Simulation summary

Formula & Symmetry & Method & Result \\
\hline
La$_2$GaAl$_7$ & P4mm, No. 99 & r²SCAN & La 5d PDOS at E$_F$ (states/eV/La atom) 0.80; La 4f PDOS at E$_F$ (states/eV/La atom) 0.17; Ga 4s PDOS at E$_F$ (states/eV/Ga atom) 0.16; Ga 4p PDOS at E$_F$ (states/eV/Ga atom) 0.27; Al 3p PDOS at E$_F$ (states/eV/Al atom) 0.22 \\
Ca$_2$Ag$_3$Al$_5$ & P$\bar{4}$m2, No. 115 & r²SCAN & Ca 3d PDOS at E$_F$ (states/eV/Ca atom) 0.40; Ag 4d PDOS at E$_F$ (states/eV/Ag atom) 0.053; Al 3p PDOS at E$_F$ (states/eV/Al atom) 0.39 \\
CuAu$_4$ & I4/mmm, No. 139 & r²SCAN & Cu 3d PDOS at E$_F$ (states/eV/Cu atom) 0.10; Au 5d PDOS at E$_F$ (states/eV/Au atom) 0.085 \\
MgZnRhO$_4$ & Imma, No. 74 & r²SCAN & Zn 3d PDOS at E$_F$ (states/eV/Zn atom) 0.012; Rh 4d PDOS at E$_F$ (states/eV/Rh atom) 0.54; O 2p PDOS at E$_F$ (states/eV/O atom) 0.088 \\
Am$_2$MoN$_4$ & Fddd, No. 70 & r²SCAN & Am 6d PDOS at E$_F$ (states/eV/Am atom) 0.069; Am 5f PDOS at E$_F$ (states/eV/Am atom) 1.39; Mo 4d PDOS at E$_F$ (states/eV/Mo atom) 0.10; N 2p PDOS at E$_F$ (states/eV/N atom) 0.15 \\
DyCuIn & P$\bar{6}$2m, No. 189 & r²SCAN & Dy 5d PDOS at E$_F$ (states/eV/Dy atom) 0.57; Cu 3d PDOS at E$_F$ (states/eV/Cu atom) 0.062; In 5s PDOS at E$_F$ (states/eV/In atom) 0.019; In 5p PDOS at E$_F$ (states/eV/In atom) 0.27 \\
Ca$_2$AgZn$_4$Ge$_3$ & P$\bar{4}$m2, No. 115 & r²SCAN & Ca 3d PDOS at E$_F$ (states/eV/Ca atom) 0.27; Ag 4d PDOS at E$_F$ (states/eV/Ag atom) 0.044; Zn 3d PDOS at E$_F$ (states/eV/Zn atom) 0.011; Ge 4s PDOS at E$_F$ (states/eV/Ge atom) 0.019; Ge 4p PDOS at E$_F$ (states/eV/Ge atom) 0.34 \\
La4PtTe3 & Cmmm & r2SCAN+rVV10 & La 5d PDOS at E$_F$ (states/eV/La atom) 0.94; La 4f PDOS at E$_F$ (states/eV/La atom) 0.10; Pt 5d PDOS at E$_F$ (states/eV/Pt atom) 0.10; Te 5s PDOS at E$_F$ (states/eV/Te atom) 0.005; Te 5p PDOS at E$_F$ (states/eV/Te atom) 0.082 \\